formula  symmetry  system  method  remark  result
elemental silicon (Si)  -  In-vacancy complex, charge -2, spin 1/2, about C2h symmetry, nucleus: Si with 4 Si at 2.35 to 2.36 Å, 3.92 Å from the atom with the most spin, mean of 4 alike  r2SCAN on HSE06 geometries  -  atomic spin population (Voronoi partitioning) 0.014 electrons
hafnium zirconate (HfZrO4)  Pc  C atom occupying an O lattice site, polar orthorhombic phase, Hf and Zr in alternate (001) planes, charge +3, spin 1/2, on the O site with 2 Hf and 2 Zr at a mean 2.19 Å, about C1 symmetry, nucleus: Hf with 6 O at 2.03 to 2.29 Å and 1 C at 2.26 Å, 2.26 Å from the atom with the most spin  r2SCAN on HSE06 geometries  -  atomic spin population (Voronoi partitioning) 0.073 electrons
monoclinic ZrO2  P21/c  interstitial F next to interstitial H, charge -1, spin 1/2, about C1 symmetry, nucleus: Zr with 7 O at 2.11 to 2.30 Å and 1 H at 2.43 Å, with the most spin  PBEsol on HSE06 geometries  this charge is never the stable one  atomic spin population (Voronoi partitioning) 0.284 electrons
rutile stannic oxide  -  N atom occupying an O lattice site, charge +2, spin 1/2, about C1 symmetry, nucleus: Sn with 6 O at 2.01 to 2.20 Å, 2.93 Å from the atom with the most spin  HSE06  this charge is never the stable one  atomic spin population (Voronoi partitioning) 0.010 electrons; atomic s spin population ρs (PAW sphere) 0.005 electrons; p-projected spin magnetization within the atom's PAW sphere 0.007 electrons; atomic d spin population ρd (PAW sphere) 0.006 electrons
4H-carborundum  -  complex formed by a F atom occupying a C lattice site and a missing C atom, 4H polytype, charge 0, spin 1/2, on the quasi-cubic site of C and the quasi-cubic site of C, about C1 symmetry, nucleus: Si with 4 C at 1.85 to 1.90 Å, 2.9 Å from the atom with the most spin  DD-PBE0 on HSE06 geometries  -  atomic spin population (Voronoi partitioning) 0.027 electrons
monoclinic hafnium dioxide  P21/c  complex formed by a La atom occupying a Hf lattice site and the H interstitial, charge +1, spin 1/2, about C1 symmetry, nucleus: Hf with 7 O at 2.03 to 2.23 Å, 3.1 Å from the atom with the most spin  DD-PBE0 on HSE06 geometries  -  atomic spin population (Voronoi partitioning) -0.004 electrons
α-quartz silicon dioxide  -  complex formed by a P atom occupying a Si lattice site and the H interstitial, charge -1, spin 1/2, about C1 symmetry, nucleus: Si with 4 O at 1.59 to 1.63 Å, 2.96 Å from the atom with the most spin  HSE06  this charge is never the stable one  atomic spin population (Voronoi partitioning) 0.002 electrons; atomic s spin population ρs (PAW sphere) -0.001 electrons; p-projected spin magnetization within the atom's PAW sphere -0.001 electrons
α-Al2O3  R-3c  Cl on O's site next to a vacancy of Al, charge -1, spin 1/2, about C1 symmetry, nucleus: Al with 6 O at 1.82 to 1.99 Å, 1.93 Å from the atom with the most spin  PBEsol on HSE06 geometries  -  atomic spin population (Voronoi partitioning) -0.003 electrons
β-trisilicon tetranitride  -  complex formed by a Ti atom occupying a Si lattice site and the H interstitial, charge 0, spin 1/2, about Cs symmetry, nucleus: Si with 4 N at 1.67 to 1.78 Å, 2.81 Å from the atom with the most spin  HSE06  -  atomic spin population (Voronoi partitioning) 0.009 electrons; atomic s spin population ρs (PAW sphere) 0.004 electrons; p-projected spin magnetization within the atom's PAW sphere 0.002 electrons; atomic d spin population ρd (PAW sphere) 0.003 electrons
gallium(III) arsenide (GaAs)  -  missing As atom, charge +2, spin 1/2, about C3v symmetry, nucleus: Ga with 4 As at 2.45 to 2.48 Å, 3.82 Å from the atom with the most spin, mean of 3 alike  PBEsol on HSE06 geometries  this charge is never the stable one  atomic spin population (Voronoi partitioning) 0.007 electrons
hexagonal lanthanum(III) oxide  -  C atom occupying a La lattice site, charge +3, spin 1, about C1 symmetry, nucleus: La with 7 O at 2.35 to 2.77 Å, 2.77 Å from the atom with the most spin  DD-PBE0 on HSE06 geometries  a lower, rearranged state exists; not fully relaxed  atomic spin population (Voronoi partitioning) -0.008 electrons
hafnium orthosilicate (HfSiO4)  I41/amd  complex formed by a missing Hf atom and the H interstitial, charge 0, spin 1/2, about C1 symmetry, nucleus: Si with 4 O at 1.60 to 1.70 Å, 1.7 Å from the atom with the most spin  HSE06  this charge is never the stable one  atomic spin population (Voronoi partitioning) -0.005 electrons; atomic s spin population ρs (PAW sphere) -0.004 electrons; p-projected spin magnetization within the atom's PAW sphere -0.009 electrons; atomic d spin population ρd (PAW sphere) 0.002 electrons
Si2N2O  Cmc21  vacancy of N, charge 0, spin 1/2, about C1 symmetry, nucleus: Si with 1 O at 1.65 Å and 2 N at 1.77 Å, 2.77 Å from the atom with the most spin  r2SCAN on HSE06 geometries  a lower, rearranged state exists; the state is in doubt  atomic spin population (Voronoi partitioning) 0.112 electrons
aluminium nitride (AlN)  -  complex formed by an O atom occupying a N lattice site and a missing Al atom, charge +1, spin 3/2, about Cs symmetry, nucleus: Al with 4 N at 1.87 to 1.88 Å, 1.88 Å from the atom with the most spin, mean of 2 alike, the higher in isotropic coupling's size of 2 such  DD-PBE0 on HSE06 geometries  a state with opposed spins is lower; the ground state is unsure  atomic spin population (Voronoi partitioning) 0.002 electrons
indium gallium zinc oxide (InGaZnO4)  P2/m  complex formed by a N atom occupying an O lattice site and a Sn atom occupying a Ga lattice site, Ga and Zn ordered in rows, charge +1, spin 1/2, on the O site with 2 Ga and 2 Zn at a mean 2.03 Å, about C1 symmetry, nucleus: Zn with 4 O at 1.93 to 2.04 Å, 2.52 Å from the atom with the most spin  HSE06  -  atomic spin population (Voronoi partitioning) 0.017 electrons; atomic s spin population ρs (PAW sphere) -0.004 electrons; p-projected spin magnetization within the atom's PAW sphere -0.003 electrons; atomic d spin population ρd (PAW sphere) 0.018 electrons
zinc-blende SiGe  F-43m  interstitial Fe, an ordered alloy, charge 0, spin 1, about Td symmetry, nucleus: Ge with 4 Si at 2.40 Å, 4.8 Å from the atom with the most spin, mean of 4 alike  DD-PBE0 on HSE06 geometries  -  atomic spin population (Voronoi partitioning) 0.000 electrons